Calculated properties

compound & case & theory & remark & result \\
\hline
Si dangling bond (backed by two Ge and one Si) with added S near the interface of HfO2/SiO2 on Si0.75Ge0.25(001) strained to Si & interface 4: lower (001) face of Si$_{0.75}$Ge$_{0.25}$ abutting SiO$_{2}$, 0.6 Å into Si$_{0.75}$Ge$_{0.25}$ & r2SCAN & one site in one model; one charge is only metastable; a lower structure may be missing; the passivant also bonds to other atoms; the same calculation in HSE06 missed its lab check & thermodynamic charge transition level ε(+1/0) referenced to the Si$_{0.75}$Ge$_{0.25}$ valence band maximum -0.13 eV; thermodynamic charge transition level ε(+1/-1) referenced to the Si$_{0.75}$Ge$_{0.25}$ valence band maximum -0.34 eV; thermodynamic charge transition level ε(0/-1) referenced to the Si$_{0.75}$Ge$_{0.25}$ valence band maximum -0.55 eV \\
a Si vacancy near the interface of SiO2 on Si0.75Ge0.25(001) strained to Si & 2.0 Å into the Si0.75Ge0.25 from interface 2, at a site bonded to 4 Si & r2SCAN & one site in one model; one charge is only metastable; a nearby site is lower; a lower state of another sort isn't counted; the defect moves or rebonds away from this site; includes a wider rearrangement of the stack; the carrier is trapped on other atoms nearby; not converged with the cell's size; the same calculation in HSE06 missed its lab check & thermodynamic charge transition level ε(+1/0) referenced to the Si$_{0.75}$Ge$_{0.25}$ valence band maximum -1.50 eV \\